According to HSE06 on r2SCAN geometries, a Ga atom (bonded to 4 O; 2.93 Å from the defect) at interstitial H (charge -1; as a hydroxyl; nearest metals Zn at 2.6 Å, In at 2.8 Å, Ga at 2.9 Å, Ga at 2.9 Å and In at 3.1 Å) in amorphous InGaZnO$_4$ with a low mass density of 5.53 g cm⁻³ (remark: such values missed their lab check; a learned potential made the glass; it may ionize in a larger cell; metals trap two of the electrons, and in HSE06 such forms are almost never as stable as charge +1) has a ⁷¹Ga quadrupolar coupling constant C_Q of -25.7 MHz.